First-principles data

| Compound | Case | Method | Remark | Result |
|---|---|---|---|---|
| pristine Al(111) | ordered monolayer of the thiol C11H24S (R-SH → RS* + ½ H2, R = undecyl), molecules packed at 4.15 per nm², 2 to a cell | rev-vdW-DF2 | not checked against measurements; a thicker slab binds a little more weakly | reaction energy per molecule (from the uncoated surface and the gas, negative if favourable) -2.07 eV; reaction energy per area (from the uncoated surface and the gas, negative if favourable) -8.6 eV/nm² |
| pristine Ta(110) | ordered monolayer of the carboxylic acid C12H25NO2 (R-COOH → RCOO* + ½ H2, R = 11-aminoundecyl), molecules packed at 5.21 per nm², 2 to a cell | rev-vdW-DF2 | not checked against measurements; a carboxylate has bent over, and binds through its carbon too | reaction energy per molecule (from the uncoated surface and the gas, negative if favourable) -4.10 eV; reaction energy per area (from the uncoated surface and the gas, negative if favourable) -21.4 eV/nm² |
| bare rutile TiO2(110) | ordered monolayer of the carboxylic acid C8H8O2 (R-COOH → RCOO* + H*, R = benzyl, H* on a surface anion), 2.61 molecules per nm², 1 per cell | r2SCAN+rVV10 on rev-vdW-DF2 geometries | not checked against measurements; sensitive to the slab's thickness | reaction energy per molecule (from the uncoated surface and the gas, negative if favourable) -2.47 eV |
| pristine Rh(111) | ordered monolayer of the phosphonic acid C4H11O3P (R-PO(OH)2 → RPO3* + H2, R = butyl), molecules packed at 4.6 per nm², 2 to a cell | rev-vdW-DF2 | not checked against measurements | reaction energy per molecule (from the uncoated surface and the gas, negative if favourable) -1.06 eV; reaction energy per area (from the uncoated surface and the gas, negative if favourable) -4.9 eV/nm²; work function of the uncoated surface 5.46 eV |
| bare (110) surface of NiAl | ordered monolayer of the thiol C12H10S (R-SH → RS* + ½ H2, R = biphenyl-4-yl), molecules packed at 4.33 per nm², 2 to a cell | optB88-vdW on rev-vdW-DF2 geometries | not checked against measurements | reaction energy per molecule (from the uncoated surface and the gas, negative if favourable) -2.03 eV |
| pristine Ir(111) | ordered monolayer of the phosphonic acid C6H7O3P (R-PO(OH)2 → RPO3H* + ½ H2, R = phenyl), molecules packed at 4.49 per nm², 2 to a cell | BEEF-vdW on rev-vdW-DF2 geometries | not checked against measurements; a thicker slab probably binds a little more strongly | reaction energy per molecule (from the uncoated surface and the gas, negative if favourable) -0.93 eV |